First-principles data

Task: estimate the optPBE-vdW result for cubic ZrRu2Sn (Fm-3m).
Answer: density of states within about 0.2 eV of the Fermi level 0.126 states/eV per atom

Task: estimate the r²SCAN result for ZnGeAs2 (R3m).
Answer: density of states within about 0.2 eV of the Fermi level 0.126 states/eV per atom, Drude plasma energy (along c) 1.263 eV, resistivity times mean free path, ρλ (mean over directions) 92.87 10⁻¹⁶ Ω m², resistivity times mean free path, ρλ (in the basal plane) 79.57 10⁻¹⁶ Ω m² and resistivity times mean free path, ρλ (along c) 139.5 10⁻¹⁶ Ω m²

Q: What does optB86b-vdW give for tetragonal TiMoN (P4/nmm)?
A: The density of states within about 0.2 eV of the Fermi level is 0.632 states/eV per atom.

Task: estimate the GGA-PBEsol result for tetragonal V2Mn (I4/mmm) (-1.5% equibiaxial strain in (110)).
Answer: density of states within about 0.2 eV of the Fermi level 0.476 states/eV per atom, mean Fermi velocity 5.395 10⁵ m/s, energy relative to the unstrained cell 6.324 meV/atom and mean in-plane stress, positive in tension -5.956 GPa

Q: What does r²SCAN give for trigonal Lu3N2 (P-3m1) (at the lattice parameters of Sc3N2)?
A: The density of states within about 0.2 eV of the Fermi level is 0.245 states/eV per atom, the Drude plasma energy (mean over directions) is 3.810 eV, the Drude plasma energy (in the basal plane) is 4.424 eV, the Drude plasma energy (along c) is 2.100 eV, the resistivity times mean free path, ρλ (mean over directions) is 19.55 10⁻¹⁶ Ω m² and the resistivity times mean free path, ρλ (in the basal plane) is 14.44 10⁻¹⁶ Ω m².

Q: What does optPBE-vdW give for tetragonal Pt4Zn3Al (I4/mmm)?
A: The density of states within about 0.2 eV of the Fermi level is 0.223 states/eV per atom.

Q: What does vdW-DF2 give for tetragonal Mo2RuRh3Si2 (I4mm) (-1.6% uniaxial deformation along [110])?
A: The density of states within about 0.2 eV of the Fermi level is 0.470 states/eV per atom.

Task: estimate the DFT-LDA result for trigonal HfSnSe2Te2 (P-3m1) (-2.4% uniaxial deformation along [0001]).
Answer: density of states within about 0.2 eV of the Fermi level 0.186 states/eV per atom

Task: estimate the vdW-DF2 result for tetragonal HfTiCu (P4/nmm).
Answer: density of states within about 0.2 eV of the Fermi level 0.712 states/eV per atom

Q: What does DFT-LDA give for B2 VRu (Pm-3m)?
A: The density of states within about 0.2 eV of the Fermi level is 1.648 states/eV per atom and the mean Fermi velocity is 2.978 10⁵ m/s.

Q: What does vdW-DF-cx give for MoAu (Pmmn)?
A: The density of states within about 0.2 eV of the Fermi level is 0.653 states/eV per atom and the mean Fermi velocity is 4.305 10⁵ m/s.

Task: estimate the DFT-LDA result for hexagonal yttrium disilicide (P6/mmm) (+3.6% [1-100] uniaxial strain, lateral dimensions fixed).
Answer: density of states within about 0.2 eV of the Fermi level 0.571 states/eV per atom, mean Fermi velocity 6.749 10⁵ m/s and uniaxial stress, positive in tension 3.551 GPa

Task: estimate the r²SCAN result for tetragonal CaRh2TlSi (I4mm) (under 5 GPa).
Answer: density of states within about 0.2 eV of the Fermi level 0.377 states/eV per atom

Task: estimate the HISS result for Hf3RuN4 (Cmmm) (remark: doubtful: the cell's symmetry or starting geometry may have kept it from a lower structure).
Answer: density of states within about 0.2 eV of the Fermi level 0.313 states/eV per atom

Task: estimate the HISS result for cubic ZrNiCuAl (F-43m).
Answer: density of states within about 0.2 eV of the Fermi level 0.262 states/eV per atom and mean Fermi velocity 5.652 10⁵ m/s

Q: What does GGA-PBEsol give for hexagonal Mg3Zr (P-6m2)?
A: The density of states within about 0.2 eV of the Fermi level is 0.582 states/eV per atom, the mean Fermi velocity is 4.561 10⁵ m/s, the Drude plasma energy (mean over directions) is 4.715 eV, the Drude plasma energy (in the basal plane) is 4.996 eV, the Drude plasma energy (along c) is 4.095 eV and the resistivity times mean free path, ρλ (mean over directions) is 13.60 10⁻¹⁶ Ω m².